Simulation summary

compound; symmetry; theory; result
Zn11Hf3; Immm; r2SCAN meta-GGA; maximum ρλ over the transport axes 19.2 ×10⁻¹⁶ Ω m²
Th3B2C3; P2/m; r2SCAN meta-GGA; "ε′(633 nm) 2.9; ε″(633 nm) 13"
margarite-2M1 (CaAl4Si2O12H2); -; r2SCAN meta-GGA; "nearest-neighbour H–O distance 0.96 angstrom; nearest-neighbour Si–O distance 1.62 angstrom; nearest-neighbour Al–O distance 1.72 angstrom; nearest-neighbour Ca–O distance 2.40 angstrom"
Au3InSn2; I4/mmm; r2SCAN meta-GGA; formation energy -0.1 eV/atom
SnCoKO4; P2/m; r2SCAN+U; "calculated minimum direct band gap 3.07 eV; calculated Eg (with SOC) 2.92 eV; calculated lowest direct energy gap with spin–orbit effects 3.07 eV"
CrAgGeSe3; Cmcm; r2SCAN shifted to the HSE06 gap; "index of refraction for a-polarized light (589 nm) 4.11; refractive index along the b axis at 589 nm 4.52; refractive index along the c axis at 589 nm 5.06"
ZrSc2La; Pmmm; r2SCAN meta-GGA; maximum ρλ over the transport axes 24.5 ×10⁻¹⁶ Ω m²
Fe2MoV; P4/mmm; r2SCAN meta-GGA; electronic density of states at the Fermi level N(EF) 0.63 per eV per atom